{"compound": "reaction Br2* → 2 Br* on Al-terminated γ-TiAl(110)", "method": "RPBE//rev-vdW-DF2", "remark": "no saddle, as the path falls straight to the products; a reactant or product has no intact minimum", "highest energy on the proposed pathway, relative to the vapor-phase reactant [eV]": -1.18}
{"compound": "TiN", "space_group": "Fm-3m, cubic", "system": "[11-2]-oriented open step on the titanium-terminated (111) face, monolayer-high unreconstructed step from the (153) vicinal surface, terrace width 4.5 Å, most stable edge termination in PBEsol for μ midway between the elemental limits, lowest-coordinated edge atom Ti (CN 3), N excess of 1 per step period over bulk plus terraces", "method": "RPBE on rescaled PBEsol geometries", "remark": "such dipoles came out smaller than the few measured ones", "step-induced dipole moment μ per edge repeat (μ > 0 lowers the work function) [D]": 1.013}